Computed values

Ag$_2$HgGeTe$_4$ in Pmn2$_1$ / r2SCAN / optical reflectance for 589 nm light 33.40 % / refractive index at 589 nm 3.405 / extinction coefficient κ (λ = 589 nm) 1.023 / refractive index at 193 nm 1.494 / extinction coefficient κ (λ = 193 nm) 1.913
CrMn$_3$Ni$_2$ in Amm2, +2.4% biaxial strain parallel to (001) / r2SCAN / optical reflectance for 589 nm light 71.60 % / refractive index at 589 nm 3.816 / refractive index at 193 nm 0.873
Sn$_5$S$_2$SeTe$_2$ in I4mm, with the lattice vectors of Ge$_5$S$_2$SeTe$_2$ / mTASK / optical reflectance for 589 nm light 60.30 % / refractive index at 589 nm 4.606 / extinction coefficient κ (λ = 589 nm) 3.870 / refractive index at 193 nm 1.024 / extinction coefficient κ (λ = 193 nm) 2.079
WMn2Ge in P4/mmm, +2.25% biaxial strain in the (001) plane, other dimensions held / r2SCAN / optical reflectance for 589 nm light 64.03 % / refractive index at 589 nm 4.264 / extinction coefficient κ (λ = 589 nm) 4.440 / refractive index at 193 nm 1.503 / extinction coefficient κ (λ = 193 nm) 2.824
TiNi4Al5 in P4/mmm / TM / optical reflectance for 589 nm light 48.93 % / refractive index at 589 nm 2.410 / extinction coefficient κ (λ = 589 nm) 2.692 / refractive index at 193 nm 1.636 / extinction coefficient κ (λ = 193 nm) 2.302
Ta$_2$WO$_8$ in Cm / r2SCAN / optical reflectance for 589 nm light 15.37 % / refractive index at 589 nm 2.289 / extinction coefficient κ (λ = 589 nm) 0.026 / refractive index at 193 nm 1.882 / extinction coefficient κ (λ = 193 nm) 1.393
B2 TiRu, shear strain of +6.75% between the [110] and [001] directions / LDA / optical reflectance for 589 nm light 62.07 % / refractive index at 589 nm 5.688 / extinction coefficient κ (λ = 589 nm) 3.906 / refractive index at 193 nm 0.783 / extinction coefficient κ (λ = 193 nm) 2.799
TaV$_2$Ge$_2$ in P4/mbm, ε_[100] = +2%, uniaxial / optPBE-vdW / optical reflectance for 589 nm light 53.47 % / refractive index at 589 nm 3.276 / extinction coefficient κ (λ = 589 nm) 3.143 / refractive index at 193 nm 1.858 / extinction coefficient κ (λ = 193 nm) 2.771
FeCu$_3$F$_7$ in Cmmm / PBEsol (remark: doubtful: the cells may be in different spin or electronic states, so their differences needn't come from the stated change) / optical reflectance for 589 nm light 4.104 % / refractive index at 589 nm 1.436 / extinction coefficient κ (λ = 589 nm) 0.236 / refractive index at 193 nm 1.653 / extinction coefficient κ (λ = 193 nm) 0.532
CeTeF in P4/nmm / PBEsol / optical reflectance for 589 nm light 28.94 % / refractive index at 589 nm 2.997 / extinction coefficient κ (λ = 589 nm) 0.946 / refractive index at 193 nm 1.434 / extinction coefficient κ (λ = 193 nm) 1.774
Ti5VC6 in C2/m / PBEsol / optical reflectance for 589 nm light 49.26 % / refractive index at 589 nm 4.241 / extinction coefficient κ (λ = 589 nm) 2.443 / refractive index at 193 nm 1.676 / extinction coefficient κ (λ = 193 nm) 2.250
BaCdO$_2$ in P4/nmm / HSE06+BSE / optical reflectance for 589 nm light 16.52 % / refractive index at 589 nm 2.369